Computed values

With r2SCAN ΔSCF on r2SCAN+rVV10 geometries, we obtain for a Hf atom (in C9H24HfN3; bonded to 3 N, and to 2 Ge of the surface) of the adsorbed product of the step Hf(NEtMe)4 → Hf(NEtMe)3* + NEtMe* on clean (100) surface of germanium with p(2×2) ordering of buckled dimers (adsorption density 0.78 nm⁻²) (remark: not checked against measurements; the product may have lower forms; less sure for a transition metal in a compound) an initial-state part of the Hf 4f7/2 shift (relative to Hf bonded to 4 N in gaseous Hf(NEtMe)4) of 2.93 eV.

With r2SCAN ΔSCF on r2SCAN+rVV10 geometries, we obtain for a Hf atom (in Cl3Hf; bonded to 3 Cl, and to As of the surface) of the adsorbed product of the step HfCl4 → HfCl3* + Cl* on clean GaAs(110) (adsorption density 0.74 nm⁻²) (remark: not checked against measurements; the product may have lower forms; less sure for a transition metal in a compound) a Hf 4f7/2 CLS in the initial-state approximation, relative to Hf bonded to 4 Cl in an isolated HfCl4 molecule of 0.22 eV.

With r2SCAN ΔSCF on r2SCAN+rVV10 geometries, we obtain for a surface Hf atom (bonded to 3 O and 4 F, and to Cl of the adsorbate; 1.8 Å below the adsorbate-free surface's top heavy atom) beside intact adsorbed HfCl4 on fluorinated monoclinic HfO2(-111) with a surface F density of 18.3 × 10¹⁴ cm⁻² (adsorption density 0.76 nm⁻²) (remark: its lab check passed, but had no case like this; the surface is metastable, as it has a lower form; partly dissociated, with a bond stretched by over 18%; a bond of the surface opens; less sure for a transition metal in a compound) a ΔBE_initial(Hf 4f7/2) vs. substrate peak of 0.85 eV.

With r2SCAN ΔSCF on r2SCAN+rVV10 geometries, we obtain for a Hf atom (bonded to 12 C) of intact adsorbed HfCp2Me2 on bare Ru(0001) (coverage 0.99 per nm²) (remark: not checked against measurements; at best metastable, as a reacted form is lower; less sure for a transition metal in a compound) an initial-state part of the Hf 4f7/2 shift (relative to Hf bonded to 12 C in gaseous HfCp2Me2, after adding the adsorbate-free surface's work function) of 1.93 eV.